Calculated properties

An O atom (bonded to 2 Zr at 1.98 to 2.39 Å and 1 Ti at 1.99 Å; 2.7 Å from the defect's centre; 2.1 Å into the monoclinic ZrO2(010) from the electrode's outer plane) at Cl on N's site (in the electrode's outer plane) in a stack of MIM structure with a monoclinic ZrO$_2$(010) dielectric, TiN(001) electrodes and 5.5 × 10¹⁴ cm⁻² of excess O was studied in LAK ΔSCF on r2SCAN geometries (remark: atoms' shifts narrowly missed their lab check; one small model of the interface; the oxide's binding energies are probably too high), where its O 1s core-electron binding energy (CEBE) from the Fermi level, with one-line calibration to experiment equals 529.75 eV.

The complex formed by a chlorine-on-carbon substitution and a magnesium-on-silicon substitution (Cl$_{C}$–Mg$_{Si}$) in 4H-silicon carbide (4H polytype, charge 0, spin 1/2, on the hexagonal site of C and the quasi-cubic site of Si, about C1 symmetry, nucleus: C with 4 Si at 1.85 to 1.90 Å, 4.36 Å from the atom with the most spin) was studied in r2SCAN on HSE06 geometries, where its net spin within the atom's Voronoi cell equals 0.013 electrons.

Within DD-PBE0 on HSE06 geometries, Li on Zn's site next to interstitial F in InGaZnO4 (P2/m) (Ga and Zn ordered in rows, charge +1, spin 3/2, about C1 symmetry, nucleus: Li with 1 F at 1.87 Å and 3 O at 1.94 to 2.22 Å, part of the defect, 2.41 Å from the atom with the most spin) is found to have a ⁷Li isotropic hyperfine coupling constant of -0.29 MHz, a dipolar HFCC A$_{dip}$ of ⁷Li (A∥ = A$_{iso}$ + 2A_dip) of 0.68 MHz, a ⁷Li quadrupolar coupling constant C$_Q$ of -0.25 MHz and a net spin within the atom's Voronoi cell of 0.003 electrons.

TS4 for the aqueous cleavage of the Si-N bond in the SiF$_3$-NHSi(NH$_2$)$_3$ cluster model of silicon nitride by HF$_2$⁻ (3 further explicit waters, etchant at 1 mol/L, associative path; at this point: Si-N breaks) was studied in ωB97M-V/SMD//B3LYP-D4, where its Si(central)–N(leaving) Wiberg index equals 0.03, its IAO net charge q(Si) of the central atom equals 2.08 e and its IAO partial charge of the leaving nitrogen atom equals -1.03 e.

thermal-mode ALD Mo on Mo(111) (precursor: Mo(C$_6$H$_6$)$_2$, co-reactant: CH$_3$OH) (doses: 10 Pa for 2 s then 100 Pa for 10 s, with 5 s purges) was studied in a mean-field microkinetic model on r2SCAN+rVV10//rev-vdW-DF2 (worse than guessing on published processes) (remark: this model missed its lab check; the model has no sink for the precursor's carbon, so any that stays limits growth; no growth of Mo, with solid C favoured; that may be false, as this functional puts deposition too far uphill), where its net Mo GPC at 100 °C equals 0.00 atoms/nm², its net Mo GPC at 200 °C equals 0.00 atoms/nm², its net Mo GPC at 300 °C equals 0.00 atoms/nm² and its net Mo GPC at 400 °C equals 0.00 atoms/nm².

Within r2SCAN meta-GGA, sodium interstitial in amorphous W$_{64}$B$_{20}$N$_{16}$ (atom relaxed after insertion at the largest voids, unweighted mean over sites) (remark: not checked against measurements; a learned potential made the glass) is found to have a dissolution energy relative to bulk Na of 2.55 eV.

Within r2SCAN+rVV10, the ligand transfer F* + Sn(acac)2 → acac* + SnF(acac), which hands acac to a top Hf atom (originally bonded to 5 F and 1 O) on amorphous HfO$_2$ with 6.7×10¹⁴ F atoms/cm² (A = 1.19 nm² per surface cell) (remark: one patch of a glass that a learned potential made; the saddle may be that of another motion; the surface is metastable, as it has a lower form) is found to have a change in zero-point energy from the adsorbed state to the transition state of -0.01 eV and a change in zero-point energy from the separated reactants to the transition state of -0.01 eV.

The reaction Ge-O + CH3OH → Ge-OCH3 + H-O of one molecule with one Ge-O bond in amorphous GeO2 (at one 1.75 Å bond picked for a low transition state, with the attacked Ge bonded to 4 O, and the leaving O to 2 Ge at an angle of 113° to the bond) was studied in r2SCAN+rVV10 (remark: not checked against measurements; a learned potential made the glass), where its energy of the unreacted molecule adjacent to the bond vs. the isolated molecule and guest-free glass equals -0.81 eV.

CH$_2$CF$_2$* on Rh(100) was studied in rev-vdW-DF2, where its minimum bond length from adsorbed-species carbon to surface rhodium equals 2.06 Å, its C–H bond distance in the adsorbate equals 1.10 Å, its C–C bond length in the adsorbate equals 1.48 Å and its C–F bond distance in the adsorbate equals 1.38 Å.

The band of the symmetric Al-C stretch of CH3 bonded to Al (one mode per cell) at the reacting site after the step O-SiMe3* + AlMe3 → O-AlMe2* + SiMe4 (earlier: SiMe3(NMe2) binds at O-H and loses NMe2 as HNMe2) on α-cristobalite SiO2(101) with 4.9 single silanols per nm² (1.6 nm² cell) was studied in r2SCAN+rVV10 (remark: not checked against measurements; the product may have lower forms; less sure, as it couples to atoms that were held), where its I$_{IR}$ per cell (E ⊥ surface) equals 9.4 km/mol.

the second intermediate in the aqueous cleavage of the Si-O bond of Si(OH)3-OAs(OH)2 (a cluster model of arsenic-doped oxide) by two HF (3 further explicit waters, etchant at 1 mol/L, its parts already together, associative path; at this point: adduct) was studied in B3LYP-D4/C-PCM, where its Si–O(leaving group) distance equals 1.851 Å, its new Si–F bond length equals 1.708 Å and its angle between the newly formed bond and the leaving-group bond equals 178 °.

Within HISS, interstitial hydrogen near the interface between amorphous ZrO$_2$ and the underlying amorphous Al$_2$O$_3$ (4.7 Å from interface 2 in a-Al$_2$O$_3$, bonded to 1 O for q = +1 and to 2 Al for q = -1) (remark: one site in one model; its depth differs with its charge; the same calculation in HSE06 missed its lab check) is found to have an effective Hubbard correlation energy U of the defect at charge 0 of -3.40 eV.

ZnTe (F-43m) with Sb on 6.25% of the Te sites (1.1×10²¹ cm⁻³) (periodic array of neutral dopants, at the undoped r2SCAN+rVV10 lattice, no spin-orbit coupling) was studied in r2SCAN meta-GGA (remark: not checked against measurements), where its average energy of the Sb p states in the valence band relative to the VB edge equals -0.66 eV, its bottom of the Sb p level in the valence band (above the valence band edge) equals -0.93 eV, its top of the antimony p level in the valence band, referenced to the valence band top equals -0.33 eV, its occupation of the Sb p level in the valence band equals 100 % and its share on Sb of the Sb p level in the valence band equals 31 %.

Within rev-vdW-DF2, the surface reaction SiBr$_2$Cl$_2$_ads → SiBrCl$_2$_ads + Br_ads on tetragonal MoSi$_2$(110) terminated by both Mo and Si atoms (remark: not checked against measurements) is found to have a surface reaction energy ΔE, each adsorbate in its own cell of -0.52 eV.

Within r2SCAN+rVV10, Sr/Ge co-substituted AlN in the layered hexagonal phase, kept flat, with cation-site fractions of 4.17% and 4.17%, respectively (stress-free, Al$_{44}$Sr$_2$Ge$_2$N$_{48}$ SQS supercell, one configuration) is found to have a N effective coordination number of 4.4 and a mean bond length of nitrogen atoms of 1.951 Å.

Within transition-state theory with Eckart tunneling on ωB97M-V//ωB97X-D3(BJ), the gas-phase protolysis Rh(Me-amd)(CO)$_2$ + N$_2$H$_4$ → Rh(NH$_2$NH)(CO)$_2$ + HMe-amd (HMe-amd: N,N'-dimethylacetamidine, Me-amd: N,N'-dimethylacetamidinate) (remark: this method missed its lab check on rates; overstated, as the saddle lies below the reactants) is found to have a log10 of the reaction efficiency k/k$_{coll}$ at 100 °C in the high-pressure limit of -4.5, a log10 of the reaction efficiency k/k$_{coll}$ at 200 °C in the high-pressure limit of -4.0, a log10 of the reaction efficiency k/k$_{coll}$ at 300 °C in the high-pressure limit of -4.2 and a log10 of the reaction efficiency k/k$_{coll}$ at 400 °C in the high-pressure limit of -4.4.

Within rev-vdW-DF2, Sc(Me-amd)3 adsorbed on Al/Sc-terminated Al3Sc(111) precovered with 3.4 C2H5 per nm² (2.03 nm² cell, Me-amd: N,N'-dimethylacetamidinate) is found to have a d$_{max}$(Sc-C) within the adsorbate of 2.63 Å and a C–C bond length in the adsorbate of 1.51 Å.

An In atom (bonded to 5 O; 3.05 Å from the defect) at an O vacancy holding two H (charge 0; as two H on metals; the missing O was bonded to 3 In and 1 Ga; nearest metals Ga at 1.8 Å, In at 2.3 Å, In at 2.4 Å, In at 2.5 Å and In at 3.6 Å) in amorphous phase of In-Ga-Zn-O with 10:1:1 cation stoichiometry was studied in HSE06 on r2SCAN geometries (remark: such values missed their lab check, which had only other elements; a learned potential made the glass; includes a lasting rearrangement of the glass), where its ¹¹⁵In NMR quadrupolar coupling parameter C_Q equals 201 MHz.

The etch step (*Si)2(*SiCl)SiCl + Cl(g) → (*Si)(*SiCl)SiCl2 + *Si• (Cl• breaking the Si-Si back bond; biaxially strained by +2%) on Si(100) 2×1 with both atoms of every dimer bearing one Cl (A = 1.23 nm² per surface cell) was studied in HSE06-D3(BJ)//r2SCAN+rVV10 (remark: this method missed its lab check on barriers; a barrierless path may exist; semilocal DFT tends to lower or remove radicals' barriers; the saddle may be that of another motion), where its energy barrier from the adsorbed state equals 0.05 eV and its activation energy of the reverse reaction equals 1.32 eV.

Within rev-vdW-DF2, the reaction C2H5* → C2H4* + H* on Al-terminated Al3Ta(110) precovered with 4.3 C2H5 per nm² (lateral cell area: 1.4 nm²) (remark: this method missed its lab check on clean surfaces' barriers; it binds differently on the clean surface) is found to have an E$_{TS}$(covered) − E$_{TS}$(clean), both relative to the gas phase of 0.25 eV.

An In atom (bonded to 5 O; 3.69 Å from the defect) at interstitial H (charge -1; as H on metal; nearest metals In at 1.8 Å, In at 1.8 Å, Ga at 3.0 Å, Ga at 3.1 Å and In at 3.3 Å) in In-Ga-O in the amorphous phase (In:Ga at. ratio 2:1) was studied in HSE06 on r2SCAN geometries (remark: such values missed their lab check, which had only other elements; a learned potential made the glass; usually not the lowest form at this charge), where its ¹¹⁵In NMR quadrupolar coupling parameter C_Q equals 183 MHz.

A cadmium-on-tin substitution (Cd$_{Sn}$) in rutile tin dioxide (charge 0, spin 1, about D2h symmetry, nucleus: Sn with 6 O at 2.05 to 2.07 Å, 2.05 Å from the atom with the most spin, mean of 8 alike) was studied in DD-PBE0 on HSE06 geometries, where its net spin within the atom's Voronoi cell equals -0.002 electrons.

Within r2SCAN ΔSCF on HSE06 geometries, a Ga atom (bonded to 1 H at 1.70 Å and 4 O at 1.88 to 1.95 Å; bonded to the added H; 0.8 Å into the amorphous InGaZnO4 from the interface) at an O vacancy with added 2 H (charge +2; 1.7 Å into the amorphous InGaZnO4 from the interface) in a stack of amorphous Al2O3 on amorphous InGaZnO4 (remark: atoms' shifts narrowly missed their lab check; one small model of the interface) is found to have a Ga 2p binding energy shift relative to the average inside the defect-free amorphous InGaZnO$_4$ of 0.49 eV.

Within r2SCAN meta-GGA, monoclinic (P21/c) ZrO$_2$ with Sc on 3.12% of cation sites and H on 1.56% of anion sites (stress-free, Zr$_{31}$ScO$_{63}$H SQS supercell, one configuration) is found to have an average clamped static dielectric constant of 19.8, an ε$_{min}$^S (static, smallest principal value) of 16.5, a median principal value of the static relative permittivity tensor, constant strain of 20.7 and a maximum principal value of the clamped static dielectric tensor (constant strain) of 22.2.

a lone Pt atom adsorbed on W(110) with both in-plane lattice constants expanded by 3% was studied in DFT (PBEsol) (remark: the same calculation in r2SCAN+rVV10 missed its lab check on metal adatoms), where its E$_{ads}$ (vs. isolated atom, negative = bound) equals -7.210 eV.

Within HSE06 hybrid DFT, N on O's site in HfZrO4 (Pc) (on the O site with 2 Hf + 2 Zr neighbours at a mean 2.19 Å, net spin 1 μB at charge +4 and 0 μB at charge +3) (remark: it has rearranged away from the named sites; one charge is never the lowest (negative U); the host also self-traps holes; such barriers missed their lab check, and real ones can be far lower) is found to have a ΔE$_b$ for hole capture, q = +3 (classical, from potential energy curves along the configuration coordinate) of 0.01 eV and a Marcus barrier for hole capture in charge state +3 of 0.01 eV.

One N2 molecule in amorphous phase of Y$_2$O$_3$ was studied in PBE0-D3(BJ) on r2SCAN+rVV10 geometries (remark: not checked against measurements; a learned potential made the glass; in some cells counted from a lower form of the glass), where its dissolution energy at the most favourable site (referenced to the free gas, negative for binding, 5-cell median) equals 0.62 eV.

a vacant O site near the interface of orthorhombic-phase HfO$_2$(100) on amorphous SiO$_2$ (o-HfO$_2$, d = 4.5 Å from interface 2, 3 Hf neighbours) was studied in HSE06 hybrid DFT (remark: one site in one model; this method missed its lab check), where its optical (+1 → 0) transition level above the o-HfO$_2$ VBM equals 5.03 eV, its E$_{rel}$ (q: +1 → 0, after the vertical transition) equals 0.99 eV, its optical (0 → +1) transition level above the o-HfO$_2$ VBM equals 3.00 eV, its E$_{rel}$ (q: 0 → +1, after the vertical transition) equals 1.04 eV and its configuration-coordinate difference ΔQ between the +1 and 0 charge states equals 3.6 amu^½ Å.

An ordered monolayer of the alkyne C8H6 (R-C≡CH → RCC* + ½ H2, R = phenyl) on (111) face of bare nickel (Γ = 3.21 molecules nm⁻², 1/cell) was studied in BEEF-vdW on rev-vdW-DF2 geometries (remark: not checked against measurements; uncertain by about 0.2 μB), where its spin moment of the ferromagnetic slab after coating minus that before equals -1.2 μB per molecule.

The complex formed by a germanium-on-gallium substitution and a lithium-on-gallium substitution (Ge$_{Ga}$–Li$_{Ga}$) in hexagonal gallium nitride (charge +1, spin 1, about C1 symmetry, nucleus: Ge with 4 N at 1.83 to 1.90 Å, part of the defect, 3.87 Å from the atom with the most spin) was studied in DD-PBE0 on HSE06 geometries, where its e²qQ/h of ⁷³Ge equals 21.5 MHz and its net spin within the atom's Voronoi cell equals 0.000 electrons.

Within HSE06 hybrid DFT, oxygen vacancy near the interface of silicon (001) with Al$_2$O$_3$ (1.0 Å into a-Al$_2$O$_3$ from interface 2 (lower Si(001)/a-Al$_2$O$_3$ interface), site bonded to 2 Al and 1 Si) (remark: one site in one model) is found to have a total spin moment in charge state +1 of 1 μB, a shortest distance between neighbouring atoms across the vacancy, Si-Al, charge state +1 of 2.98 Å and a peak single-atom spin from Hirshfeld population analysis, on Si, in the +1 charge state of 0.51 μB.

the reactant complex of the gas-phase protolysis MoOCl4 + CH3C(O)OH → MoO(CH3C(O)O)Cl3 + HCl (singlet) was studied in ωB97X-D3(BJ), where its entropy change from the isolated reactants at 298 K and 1 bar equals -158.9 J/(mol K) and its Σq_Hirshfeld (atoms of reactant 1) equals -0.11 e.